Calculated properties

When Hg3Cd3S5Se [P3m1] is calculated with PBE0, the calculated minimum direct band gap is 1.296 eV.

When the lutetium aluminum tantalum oxide LuAlTa2O8 [Imm2, No. 44] (lattice parameters set to ScAlTa2O8 values) is calculated with hybrid DFT (HSE06), the calculated minimum direct band gap is 4.544 eV.